1. isolated ZnO(0001) slab of 7 cation planes built from the P6_3mc wurtzite phase, 2×2 cell, with 2 × (OH⁻ added on the positive face and H⁺ added on the negative face), doped with 1 In for Zn and 1 N for O per 36 Å² cell, dopants in the outermost cation layer at the polarization's positive face: r2SCAN+rVV10 (remark: not checked against measurements; sensitive to the arrangement of H) change on doping in the vacuum-level step (polarization's positive face minus polarization's negative face) 1.36 eV
2. unsupported 6-cation-layer Hf0.5Zr0.5O2 (001) slab cleaved from the monoclinic P21/c phase, Hf/Zr alternating planes, 2×1 cell, bare surfaces, 2 Sm_Hf and 1 V_O per 53 Å² cell, dopants in the central layers: r2SCAN on r2SCAN+rVV10 geometries (remark: not checked against measurements; includes a rearrangement of a face; its sign can depend on which middle layer the dopants took) change on doping in the vacuum-level step (face with the higher vacuum level before doping minus face with the lower vacuum level before doping) -0.58 eV
3. free-standing (111) slab of polar orthorhombic (Pca21) ZrO2 with 6 cation layers, polar axis along c, 1×2 supercell (92 Å²) with 2 OH⁻ adsorbed on the positive surface and 2 H⁺ on the negative, 1 Si substituting for Zr in the negative surface's outermost cation layer: r2SCAN+rVV10 (remark: not checked against measurements; sensitive to the arrangement of H) change on doping in the vacuum-level step (polarization's positive face minus polarization's negative face) -0.28 eV
4. free-standing (001) slab of polar orthorhombic (Pca21) HfO2 with 6 cation layers, c-axis polarization, 1×2 cell (52 Å²) containing 1 O vacancy and 2 Sm in place of Hf, the dopants in the outermost cation plane on the P− side, with 2 OH⁻ adsorbed on P+ and 2 H⁺ on P−: LDA on r2SCAN+rVV10 geometries (remark: not checked against measurements; sensitive to the arrangement of H) change on doping in the vacuum-level step (polarization's positive face minus polarization's negative face) -0.78 eV
5. a free-standing (001) film of 6 cation layers cut from polar orthorhombic (Pca21) Hf0.5Zr0.5O2, polar axis c, Hf and Zr in alternate planes, 1×2 cell, with 2 × (OH⁻ added on the positive face and H⁺ added on the negative face), doped with 2 In for Hf and 1 O vacancy per 53 Å² cell, dopants in the outermost cation layer at the polarization's negative face: r2SCAN on r2SCAN+rVV10 geometries (remark: not checked against measurements; includes a lasting rearrangement of the host; sensitive to the arrangement of H) change on doping in the vacuum-level step (polarization's positive face minus polarization's negative face) -0.04 eV
6. unsupported 6-cation-layer Hf0.5Zr0.5O2 (-111) slab cleaved from the monoclinic P21/c phase, Hf and Zr in alternate planes, with 2 H2O taken up on each face, doped with 2 La for Hf and 1 O vacancy per 44 Å² cell, dopants in the second cation layer at the face with the higher vacuum level before doping: PBEsol on r2SCAN+rVV10 geometries (remark: not checked against measurements; sensitive to the arrangement of H) change on doping in the vacuum-level step (face with the higher vacuum level before doping minus face with the lower vacuum level before doping) -0.09 eV
7. free-standing (001) slab of polar orthorhombic (Pca21) ZrO2 with 6 cation layers, P ∥ c, 1×2 lateral cell, 2 OH⁻ on the positive end and 2 H⁺ on the negative end, 1 Zr replaced by La and 1 O replaced by F per 53 Å² cell, dopants in the central layers: r2SCAN+rVV10 (remark: not checked against measurements; includes a rearrangement of a face; sensitive to the arrangement of H; its sign can depend on which middle layer the dopants took) change on doping in the vacuum-level step (polarization's positive face minus polarization's negative face) -1.03 eV
8. free-standing (111) slab of polar orthorhombic (Pca21) HfO2 with 6 cation layers, polarization along c, 1 OH⁻ added on the face P points toward and 1 H⁺ on the face it points away from, 2 La replacing Hf with 1 O vacancy per 45 Å² cell, dopants in the first cation layer of the face P points toward: r2SCAN+rVV10 (remark: not checked against measurements; sensitive to the arrangement of H) change on doping in the vacuum-level step (polarization's positive face minus polarization's negative face) -1.37 eV
9. unsupported 6-cation-layer Hf0.5Zr0.5O2 (-111) slab cleaved from the monoclinic P21/c phase, Hf and Zr in alternate planes, with 2 H2O taken up on each face, doped with 1 Sr for Hf and 1 O vacancy per 44 Å² cell, dopants in the middle layers: PBEsol on r2SCAN+rVV10 geometries (remark: not checked against measurements; sensitive to the arrangement of H; its sign can depend on which middle layer the dopants took) change on doping in the vacuum-level step (face with the higher vacuum level before doping minus face with the lower vacuum level before doping) -0.09 eV
10. freestanding (101)-oriented tetragonal HfO2 (P42/nmc) thin film with a thickness of 6 cation layers, indexed on a 3.6 × 3.6 × 5.2 Å cell, with 2 H2O taken up on each face, doped with 2 N for O and 1 O vacancy per 45 Å² cell, dopants in the outermost cation layer at the face with the lower vacuum level before doping: LDA on r2SCAN+rVV10 geometries (remark: not checked against measurements; the doped film is only metastable; sensitive to the arrangement of H) change on doping in the vacuum-level step (face with the higher vacuum level before doping minus face with the lower vacuum level before doping) 0.33 eV
11. a free-standing (001) film of 6 cation layers cut from polar orthorhombic (Pca21) Hf0.5Zr0.5O2, polar axis c, Hf and Zr in alternate planes, 1×2 cell, with 2 × (OH⁻ added on the positive face and H⁺ added on the negative face), doped with 1 Ba for Hf and 1 O vacancy per 53 Å² cell, dopants in the outermost cation layer at the polarization's negative face: r2SCAN on r2SCAN+rVV10 geometries (remark: not checked against measurements; sensitive to the arrangement of H) change on doping in the vacuum-level step (polarization's positive face minus polarization's negative face) -0.53 eV
12. isolated AlN(0001) slab of 7 cation planes built from the P6_3mc wurtzite phase, 2×2 lateral cell, 3 adsorbed OH⁻ on the positive polar face and 3 H⁺ on the negative one, 1 Lu on Al sites per 33 Å² in the first cation layer of the negative face: PBEsol on r2SCAN+rVV10 geometries (remark: not checked against measurements; sensitive to the arrangement of H) change on doping in the vacuum-level step (polarization's positive face minus polarization's negative face) -0.30 eV
13. isolated GaN(0001) slab of 7 cation planes built from the P6_3mc wurtzite phase, 2 × 2, OH⁻ and H⁺ adsorbed on the positive and negative faces respectively, 3 of each per cell, 1 In for Ga per 35 Å² cell in the middle layers: r2SCAN+rVV10 (remark: not checked against measurements; sensitive to the arrangement of H; its sign can depend on which middle layer the dopants took) change on doping in the vacuum-level step (polarization's positive face minus polarization's negative face) -0.11 eV
14. unsupported 6-cation-layer Hf0.5Zr0.5O2 (001) slab cleaved from the monoclinic P21/c phase, Hf/Zr alternating planes, 2×1 cell, bare surfaces, 2 Gd_Hf and 1 V_O per 53 Å² cell, dopants in the central layers: r2SCAN on r2SCAN+rVV10 geometries (remark: not checked against measurements; its sign can depend on which middle layer the dopants took) change on doping in the vacuum-level step (face with the higher vacuum level before doping minus face with the lower vacuum level before doping) -0.61 eV
15. free-standing (111) slab of polar orthorhombic (Pca21) ZrO2 with 6 cation layers, c-axis polarization, 1×2 cell (92 Å²) containing 1 O vacancy and 2 Y in place of Zr, the dopants in the outermost cation plane on the P− side, with 2 OH⁻ adsorbed on P+ and 2 H⁺ on P−: r2SCAN on r2SCAN+rVV10 geometries (remark: not checked against measurements; includes a lasting rearrangement of the host; sensitive to the arrangement of H) change on doping in the vacuum-level step (polarization's positive face minus polarization's negative face) 0.41 eV